ZrSnS2Se2 (space group P2/m, No. 10) by PBE+D3(BJ) -> mean spacing of the layers 5.872 Å
LiGeTaO5 (space group C2/c), neutral Ta vacancy, 32-atom cell, from the pure elements by MACE-MPA-0 (machine-learned potential) -> defect formation energy 18.19 eV
TiW4 (0 0 1) surface (space group C2/m, No. 12), 8.2 Å film by PW91 -> computed band gap 0.00 eV
ordered InTe0.5Se0.5 (space group R3m, No. 160), nanosheet, 1 layer by LDA -> energy of formation -0.35 eV per atom
HfSnS4 (space group P2/m, No. 10), nanosheet, 1 layer by r2SCAN+D3(BJ) -> mean distance to the nearest neighbour 2.543 Å, height between the outermost atoms 2.905 Å, lattice constant a 3.633 Å, lattice constant b 6.364 Å
NiPS3 (space group C2/m, No. 12), nanosheet, 2 layers by LDA (remark: not the ground state; doubtful) -> work function 5.12 eV
LiNbO3 (space group C2/m, No. 12) by PBE (remark: doubtful: it includes the strain energy of another functional's geometry) -> energy of formation -2.54 eV per atom [measured: LiNbO3 (R3c): formation enthalpy -1338 kJ/mol]
ordered Ba0.5Sr0.5Mg (0 1 0) surface (space group Cm, No. 8), 6.1 Å film by PBE -> mean distance to the nearest neighbour 3.306 Å, distance between the film's outermost nuclei 4.553 Å, shortest distance between two atoms 2.996 Å
ordered W0.5Mo0.5 (1 0 0) surface (space group Cmmm, No. 65), 6.3 Å film by PBEsol -> density of states within about 0.2 eV of the Fermi level 1.255 states/eV per atom
Li4GeO4 (space group Cmcm, No. 63), v_Ge⁰, 36-atom cell by PBEsol -> mean outward shift of the defect site's first shell of neighbours 0.065 Å, largest shift of a host atom 0.166 Å
Ga2AlInO6 (space group Cm, No. 8) by PBE+D3 (remark: doubtful: it includes the strain energy of another functional's geometry) -> energy of formation -2.09 eV per atom
pyrochroite H2MnO2 (space group P-3m1, No. 164) by SCAN (remark: not the ground state) -> net moment 1.00 μB per atom
HfPtSe4 (space group P-3m1) by optB88-vdW -> density of states within about 0.4 eV of the Fermi level 0.118 states/eV per atom
La3Y3TaNbO14 (space group P1) by r²SCAN -> energy of formation -3.72 eV per atom
Ga3AlPAs3 (0 1 0) surface (space group Cm, No. 8), 4.0 Å film by r²SCAN -> surface energy 0.63 J/m²
δ′-NbN (10-10) surface, 10.2 Å film by r2SCAN+rVV10 -> computed band gap 0.00 eV [measured: bulk NbN (phase not stated): band gap 0 eV (a metal, no gap)]
KCrS2 (space group R-3m), (11-20) surface, 7.2 Å film by r²SCAN -> surface energy 0.64 J/m²
Sb2S3, nanosheet by PBE+D3 -> electron affinity 5.07 eV
ordered Cd0.8Hg0.2S (1 0 0) surface (space group I-4m2, No. 119), 8.4 Å film by LAK (remark: doubtful: it includes the strain energy of another functional's geometry) -> surface energy 0.46 J/m²
Be4CuCd (space group F-43m, No. 216), v_Cu⁰, 24-atom cell by PBE (remark: doubtful) -> density of states within about 0.4 eV of the Fermi level 0.151 states/eV per atom
ZrWN2 (space group P-6m2, No. 187), v_N⁰ (next to 2 W and 3 Zr), 32-atom cell, from the pure elements by PBE (remark: doubtful: it includes the strain energy of another functional's geometry) -> defect formation energy 1.37 eV
Te8S (space group C2, No. 5) by PBEsol (remark: without LO-TO splitting) -> top optical phonon 230 cm⁻¹
ordered In0.25Ga0.25Al0.5 (space group Pm, No. 6) by PBEsol (remark: doubtful: the cell and its end members may not have kept one structure) -> energy of mixing from GaAl and InAl in the Pm structure 30.3 meV/atom
AuSbTe2 (11-20) surface (space group R3m, No. 160), 4.1 Å film by PBE -> electron affinity 3.88 eV